When CsPaTe3 [P63/mmc] is calculated with r2SCAN+rVV10, the cell volume per atom is 42 Å³/atom. We ran r2SCAN+rVV10 on Cs6Fe2O5 [Cm] and found that its cell volume per atom is 25 Å³/atom. When Cu6K3S7 [P-4m2] is calculated with r2SCAN, the cell volume per atom is 20 Å³/atom. When NaErCl4 [P2/c] is calculated with r2SCAN, the cell volume per atom is 27 Å³/atom.